{"compound": "Heusler YPd2Bi", "method": "r2SCAN with spin–orbit coupling", "remark": "The undoped crystal's own electrons and holes change the coefficient by 10 μV/K or more up to 10²¹ per cm³ at 300 K, up to 10²¹ at 600 K and up to 10²¹ at 900 K, and the second set's often at heavier doping and lower temperature too. Those values hang on the overlap, and on giving electrons and holes the same relaxation time. HSE06 gives these bands no gap", "intrinsic carrier concentration at room temperature [cm^-3]": 8.3e+20, "intrinsic carrier concentration at 600 K [cm^-3]": 9.2e+20, "intrinsic carrier concentration at 900 K [cm^-3]": 1.1e+21}
{"compound": "BiIn2Te4", "space_group": "No. 126", "method": "r2SCAN with spin–orbit coupling", "remark": "The undoped crystal's own electrons and holes change the coefficient by 10 μV/K or more up to 10¹⁸ per cm³ at 900 K, and the second set's often at heavier doping and lower temperature too. Those values hang on the gap, and on giving electrons and holes the same relaxation time. r2SCAN usually makes a gap too narrow. HSE06 gives these bands a gap of 1.17 eV", "intrinsic carrier concentration at 600 K [cm^-3]": 3e+16, "intrinsic carrier concentration at 900 K [cm^-3]": 1.2e+18}
{"compound": "tetragonal tungsten trioxide", "space_group": "No. 129", "method": "HSE06 with spin–orbit coupling", "intrinsic carrier concentration at 900 K [cm^-3]": 5.5e+15}
{"compound": "KAuSe2", "space_group": "No. 127", "method": "r2SCAN with spin–orbit coupling", "remark": "The undoped crystal's own electrons and holes change the coefficient by 10 μV/K or more up to 10¹⁹ per cm³ at 900 K, and the second set's often at heavier doping and lower temperature too. Those values, of which some even have their sign reversed, hang on the gap, and on giving electrons and holes the same relaxation time. r2SCAN usually makes a gap too narrow. HSE06 gives these bands a gap of 1.60 eV", "intrinsic carrier concentration at 600 K [cm^-3]": 2.7e+16, "intrinsic carrier concentration at 900 K [cm^-3]": 1.2e+18}
{"compound": "BaPd", "space_group": "No. 63", "method": "r2SCAN with spin–orbit coupling", "remark": "The undoped crystal's own electrons and holes change the coefficient by 10 μV/K or more up to 10²⁰ per cm³ at 300 K, up to 10²¹ at 600 K and up to 10²¹ at 900 K, and the second set's often at heavier doping and lower temperature too. Those values hang on the overlap, and on giving electrons and holes the same relaxation time", "intrinsic carrier concentration at room temperature [cm^-3]": 1.5e+20, "intrinsic carrier concentration at 600 K [cm^-3]": 2.1e+20, "intrinsic carrier concentration at 900 K [cm^-3]": 3.2e+20}
{"compound": "ordered ZnTe0.75Se0.25", "space_group": "No. 215", "method": "HSE06 with spin–orbit coupling", "intrinsic carrier concentration at 900 K [cm^-3]": 3.2e+14}
{"compound": "3R-zirconium dichloride", "method": "r2SCAN with spin–orbit coupling", "remark": "The undoped crystal's own electrons and holes change the coefficient by 10 μV/K or more up to 10¹⁸ per cm³ at 900 K, and the second set's often at heavier doping and lower temperature too. Those values hang on the gap, and on giving electrons and holes the same relaxation time. r2SCAN usually makes a gap too narrow. HSE06 gives these bands a gap of 1.36 eV", "intrinsic carrier concentration at 600 K [cm^-3]": 1.8e+16, "intrinsic carrier concentration at 900 K [cm^-3]": 8.6e+17}
{"compound": "C16H8Cl2Cu2N4O2", "space_group": "No. 2", "method": "r2SCAN with spin–orbit coupling", "remark": "The undoped crystal's own electrons and holes change the coefficient by 10 μV/K or more up to 10¹⁹ per cm³ at 300 K, up to 10²⁰ at 600 K and up to 10²¹ at 900 K, and the second set's often at heavier doping and lower temperature too. Those values hang on the gap, and on giving electrons and holes the same relaxation time. r2SCAN usually makes a gap too narrow. HSE06 gives these bands a gap of 0.80 eV; The holes are so heavy that they may hop rather than move in bands, which the calculation assumes", "intrinsic carrier concentration at room temperature [cm^-3]": 4.3e+18, "intrinsic carrier concentration at 600 K [cm^-3]": 9.9e+19, "intrinsic carrier concentration at 900 K [cm^-3]": 3.1e+20}
{"compound": "PbSnTe2", "space_group": "No. 160", "method": "r2SCAN with spin–orbit coupling", "remark": "The undoped crystal's own electrons and holes change the coefficient by 10 μV/K or more up to 10¹⁹ per cm³ at 300 K, up to 10²⁰ at 600 K and up to 10²⁰ at 900 K, and the second set's often at heavier doping and lower temperature too. Those values, of which some even have their sign reversed, hang on the gap, and on giving electrons and holes the same relaxation time. r2SCAN usually makes a gap too narrow. HSE06 gives these bands a gap of 0.16 eV", "intrinsic carrier concentration at room temperature [cm^-3]": 4.3e+18, "intrinsic carrier concentration at 600 K [cm^-3]": 2.2e+19, "intrinsic carrier concentration at 900 K [cm^-3]": 5.6e+19}
{"compound": "Ba2ZnZrS5", "space_group": "No. 36", "method": "HSE06 with spin–orbit coupling", "intrinsic carrier concentration at 900 K [cm^-3]": 2.5e+15}
{"compound": "Sr3Bi2", "space_group": "R-3", "method": "HSE06 with spin–orbit coupling", "intrinsic carrier concentration at room temperature [cm^-3]": 8.6e+16, "intrinsic carrier concentration at 600 K [cm^-3]": 2.2e+18, "intrinsic carrier concentration at 900 K [cm^-3]": 9.6e+18}
{"compound": "ordered Mg0.5Zn0.5SnAs2", "space_group": "No. 82", "method": "r2SCAN with spin–orbit coupling", "remark": "The undoped crystal's own electrons and holes change the coefficient by 10 μV/K or more up to 10¹⁹ per cm³ at 900 K, and the second set's often at heavier doping and lower temperature too. Those values hang on the gap, and on giving electrons and holes the same relaxation time. r2SCAN usually makes a gap too narrow. HSE06 gives these bands a gap of 0.93 eV", "intrinsic carrier concentration at room temperature [cm^-3]": 3.1e+13, "intrinsic carrier concentration at 600 K [cm^-3]": 2.9e+16, "intrinsic carrier concentration at 900 K [cm^-3]": 4.3e+17}
{"compound": "ScCuSi", "space_group": "No. 189", "method": "r2SCAN with spin–orbit coupling", "remark": "The undoped crystal's own electrons and holes change the coefficient by 10 μV/K or more up to 10²¹ per cm³ at 300 K, up to 10²¹ at 600 K and up to 10²¹ at 900 K, and the second set's often at heavier doping and lower temperature too. Those values, of which some even have their sign reversed, hang on the overlap, and on giving electrons and holes the same relaxation time. r2SCAN can close a real gap. HSE06 gives these bands no gap", "intrinsic carrier concentration at room temperature [cm^-3]": 9.2e+20, "intrinsic carrier concentration at 600 K [cm^-3]": 9.7e+20, "intrinsic carrier concentration at 900 K [cm^-3]": 1.1e+21}
{"compound": "Ni3InN", "space_group": "No. 221", "method": "HSE06 with spin–orbit coupling", "intrinsic carrier concentration at room temperature [cm^-3]": 2e+21, "intrinsic carrier concentration at 600 K [cm^-3]": 2.1e+21, "intrinsic carrier concentration at 900 K [cm^-3]": 2.2e+21}
{"compound": "BiZnInS4", "space_group": "No. 74", "method": "HSE06 with spin–orbit coupling", "intrinsic carrier concentration at 900 K [cm^-3]": 4.8e+16}
{"compound": "ordered In0.5Al0.5Sb", "space_group": "No. 115", "method": "r2SCAN with spin–orbit coupling", "remark": "The undoped crystal's own electrons and holes change the coefficient by 10 μV/K or more up to 10¹⁸ per cm³ at 900 K, and the second set's often at heavier doping and lower temperature too. Those values hang on the gap, and on giving electrons and holes the same relaxation time. r2SCAN usually makes a gap too narrow. HSE06 gives these bands a gap of 1.02 eV", "intrinsic carrier concentration at 600 K [cm^-3]": 6.2e+15, "intrinsic carrier concentration at 900 K [cm^-3]": 2.1e+17}
{"compound": "Ag2CuPSe4", "space_group": "No. 82", "method": "HSE06 with spin–orbit coupling", "intrinsic carrier concentration at 900 K [cm^-3]": 2.4e+16}
{"compound": "RbBiSiS4", "space_group": "P21/c", "method": "r2SCAN with spin–orbit coupling", "intrinsic carrier concentration at 900 K [cm^-3]": 4.9e+15}
{"compound": "gamma-InSe", "space_group": "R3m", "method": "HSE06 with spin–orbit coupling", "intrinsic carrier concentration at 600 K [cm^-3]": 2e+14, "intrinsic carrier concentration at 900 K [cm^-3]": 1.5e+16}
{"compound": "InGeSe", "space_group": "No. 166", "method": "HSE06 with spin–orbit coupling", "intrinsic carrier concentration at 600 K [cm^-3]": 6.2e+15, "intrinsic carrier concentration at 900 K [cm^-3]": 1.3e+17}
{"compound": "Ag2AuAsS4", "space_group": "I-4", "method": "HSE06 with spin–orbit coupling", "intrinsic carrier concentration at 600 K [cm^-3]": 6.9e+15, "intrinsic carrier concentration at 900 K [cm^-3]": 2.6e+17}
{"compound": "YZnSn", "space_group": "No. 194", "method": "r2SCAN with spin–orbit coupling", "remark": "The undoped crystal's own electrons and holes change the coefficient by 10 μV/K or more up to 10²¹ per cm³ at 300 K, up to 10²¹ at 600 K and up to 10²¹ at 900 K, and the second set's often at heavier doping and lower temperature too. Those values, of which some even have their sign reversed, hang on the overlap, and on giving electrons and holes the same relaxation time. r2SCAN can close a real gap. HSE06 gives these bands no gap", "intrinsic carrier concentration at room temperature [cm^-3]": 7.2e+20, "intrinsic carrier concentration at 600 K [cm^-3]": 7.5e+20, "intrinsic carrier concentration at 900 K [cm^-3]": 8e+20}
{"compound": "Al8SbAs7", "space_group": "F-43m", "method": "HSE06 with spin–orbit coupling", "intrinsic carrier concentration at 900 K [cm^-3]": 2.8e+15}
{"compound": "Cu3PSe3S", "space_group": "No. 8", "method": "r2SCAN with spin–orbit coupling", "remark": "The undoped crystal's own electrons and holes change the coefficient by 10 μV/K or more up to 10¹⁹ per cm³ at 600 K and up to 10²⁰ at 900 K, and the second set's often at heavier doping and lower temperature too. Those values, of which some even have their sign reversed, hang on the gap, and on giving electrons and holes the same relaxation time. r2SCAN usually makes a gap too narrow. HSE06 gives these bands a gap of 1.10 eV", "intrinsic carrier concentration at room temperature [cm^-3]": 4e+15, "intrinsic carrier concentration at 600 K [cm^-3]": 9.7e+17, "intrinsic carrier concentration at 900 K [cm^-3]": 9.8e+18}
{"compound": "chalcopyrite silver indium telluride", "method": "HSE06 with spin–orbit coupling", "intrinsic carrier concentration at 600 K [cm^-3]": 3.8e+15, "intrinsic carrier concentration at 900 K [cm^-3]": 1e+17}
{"compound": "GaRhS3", "space_group": "No. 62", "method": "r2SCAN with spin–orbit coupling", "intrinsic carrier concentration at 900 K [cm^-3]": 1.7e+16}
{"compound": "SrSn2As2", "space_group": "R-3m", "method": "r2SCAN with spin–orbit coupling", "remark": "The undoped crystal's own electrons and holes change the coefficient by 10 μV/K or more up to 10¹⁹ per cm³ at 300 K, up to 10²⁰ at 600 K and up to 10²⁰ at 900 K, and the second set's often at heavier doping and lower temperature too. Those values, of which some even have their sign reversed, hang on the gap, and on giving electrons and holes the same relaxation time. r2SCAN usually makes a gap too narrow. HSE06 gives these bands a gap of 0.03 eV", "intrinsic carrier concentration at room temperature [cm^-3]": 4e+18, "intrinsic carrier concentration at 600 K [cm^-3]": 2.2e+19, "intrinsic carrier concentration at 900 K [cm^-3]": 5.3e+19}
{"compound": "Ca3TeS2", "space_group": "No. 164", "method": "HSE06 with spin–orbit coupling", "intrinsic carrier concentration at 900 K [cm^-3]": 1.5e+15}
{"compound": "PdGa", "space_group": "No. 198", "method": "HSE06 with spin–orbit coupling", "intrinsic carrier concentration at room temperature [cm^-3]": 2.4e+21, "intrinsic carrier concentration at 600 K [cm^-3]": 2.5e+21, "intrinsic carrier concentration at 900 K [cm^-3]": 2.5e+21}
{"compound": "BiIrTe", "space_group": "No. 198", "method": "HSE06 with spin–orbit coupling", "intrinsic carrier concentration at 600 K [cm^-3]": 3.1e+16, "intrinsic carrier concentration at 900 K [cm^-3]": 1.1e+18}
{"compound": "LaPS", "space_group": "No. 62", "method": "HSE06 with spin–orbit coupling", "intrinsic carrier concentration at 600 K [cm^-3]": 6.5e+16, "intrinsic carrier concentration at 900 K [cm^-3]": 1.2e+18}
{"compound": "GaGeSe", "space_group": "No. 166", "method": "r2SCAN with spin–orbit coupling", "remark": "The undoped crystal's own electrons and holes change the coefficient by 10 μV/K or more up to 10¹⁸ per cm³ at 900 K, and the second set's often at heavier doping and lower temperature too. Those values hang on the gap, and on giving electrons and holes the same relaxation time. r2SCAN usually makes a gap too narrow. HSE06 gives these bands a gap of 0.98 eV", "intrinsic carrier concentration at 600 K [cm^-3]": 2.1e+16, "intrinsic carrier concentration at 900 K [cm^-3]": 3.7e+17}